- Pt5Pd7 [No. 8], substitutional Cu on the Pd site (Cu_Pd) (site 4 of 7), sublattice concentration 1/21: r2SCAN meta-GGA ΔE_sub -0.32 eV
- (11-20)-oriented Sr3Ni3Ga4 surface [No. 160], slab thickness = 10.3 Å: r2SCAN meta-GGA surface energy 1.06 J/m^2
- (100)-oriented Sc4FeCo3 surface [No. 139], slab thickness = 10.8 Å: r2SCAN meta-GGA electronic density of states near the Fermi level (within about 0.2 eV) 0.627 states/eV per atom, DOS spin polarization near EF -28.20 %, largest atomic spin magnetic moment 2.644 μ_B
- Cr2Cu2SbS6 [No. 12]: HLE17 largest atomic spin magnetic moment 3.279 μ_B
- CaMgSb2 [No. 59]: PET-OMAD-S (machine-learned potential) cell volume per atom 26.7 Å³ per atom
- Nb2CoIrPb2 [No. 115]: r2SCAN meta-GGA compression modulus 162 GPa
- (110)-oriented MgLaYAl surface [No. 216], slab thickness = 7.9 Å: DFT (PBEsol) electronic density of states near the Fermi level (within about 0.2 eV) 0.928 states/eV per atom
- Mn2GeI6, neutral Mn vacancy (V_Mn) in a sheet, calculated in a cell of 36 atoms: r2SCAN+rVV10 (remark: not the ground state) electron work function 6.04 eV
- La3RhIn4 [No. 229]: LDA+SOC calculated E_gap 0.00 eV
- In2PbF4 [No. 139], 2D sheet, 3-layer slab: HISS+SOC ionization potential (IP) 4.86 eV
- Ni3Ti-type TiPt3, substitutional Au on the Pt site (Au_Pt) (site 1 of 2), with 2.78% gold: HSE06 hybrid DFT electronic density of states near the Fermi level (within about 0.4 eV) 0.271 states/eV per atom
- NbRuNiAl [No. 216]: HISS calculated E_gap 0.00 eV